{"formula": "Pd3In7", "sg": "Im-3m", "xc": "r²SCAN", "phonon free energy at 50 K [meV/atom]": 19, "phonon free energy at 100 K [meV/atom]": 12, "phonon free energy at 200 K [meV/atom]": -16, "phonon free energy at 298 K [meV/atom]": -56, "phonon free energy at 600 K [meV/atom]": -223, "phonon free energy at 1000 K [meV/atom]": -505}
{"formula": "CdZnSeS", "sg": "P3m1", "xc": "r²SCAN", "phonon free energy at 50 K [meV/atom]": 29, "phonon free energy at 100 K [meV/atom]": 24, "phonon free energy at 200 K [meV/atom]": 2, "phonon free energy at 298 K [meV/atom]": -30, "phonon free energy at 600 K [meV/atom]": -173, "phonon free energy at 1000 K [meV/atom]": -422}
{"formula": "NiGeSbO₆", "sg": "P3̄1c, no. 163", "xc": "r2SCAN+U", "phonon free energy at 50 K [meV/atom]": 71, "phonon free energy at 100 K [meV/atom]": 70, "phonon free energy at 200 K [meV/atom]": 63, "phonon free energy at 298 K [meV/atom]": 49, "phonon free energy at 600 K [meV/atom]": -30, "phonon free energy at 1000 K [meV/atom]": -189}
{"formula": "Ru₂O₃F₃", "sg": "R3̄, no. 148", "xc": "r²SCAN", "phonon free energy at 50 K [meV/atom]": 64, "phonon free energy at 100 K [meV/atom]": 63, "phonon free energy at 200 K [meV/atom]": 54, "phonon free energy at 298 K [meV/atom]": 38, "phonon free energy at 600 K [meV/atom]": -49, "phonon free energy at 1000 K [meV/atom]": -220}
{"formula": "SnCdAg₂S₄", "sg": "Pm, no. 6", "xc": "r2SCAN+rVV10", "phonon free energy at 50 K [meV/atom]": 29, "phonon free energy at 100 K [meV/atom]": 22, "phonon free energy at 200 K [meV/atom]": -4, "phonon free energy at 298 K [meV/atom]": -41, "phonon free energy at 600 K [meV/atom]": -195, "phonon free energy at 1000 K [meV/atom]": -458}
{"formula": "PbSb2O6-type CaSb2O6", "sg": "P-31m", "xc": "r²SCAN", "phonon free energy at 50 K [meV/atom]": 72, "phonon free energy at 100 K [meV/atom]": 71, "phonon free energy at 200 K [meV/atom]": 63, "phonon free energy at 298 K [meV/atom]": 48, "phonon free energy at 600 K [meV/atom]": -31, "phonon free energy at 1000 K [meV/atom]": -192}
{"formula": "Rb₂Ni(H₂P₂O₇)₂·2H₂O", "sg": "P1̄, no. 2", "xc": "r2SCAN+U", "phonon free energy at 50 K [meV/atom]": 143, "phonon free energy at 100 K [meV/atom]": 141, "phonon free energy at 200 K [meV/atom]": 133, "phonon free energy at 298 K [meV/atom]": 119, "phonon free energy at 600 K [meV/atom]": 49, "phonon free energy at 1000 K [meV/atom]": -88}
{"formula": "Ag₄P₂S₇", "sg": "C2/c, no. 15", "xc": "r²SCAN", "phonon free energy at 50 K [meV/atom]": 38, "phonon free energy at 100 K [meV/atom]": 32, "phonon free energy at 200 K [meV/atom]": 11, "phonon free energy at 298 K [meV/atom]": -21, "phonon free energy at 600 K [meV/atom]": -158, "phonon free energy at 1000 K [meV/atom]": -398}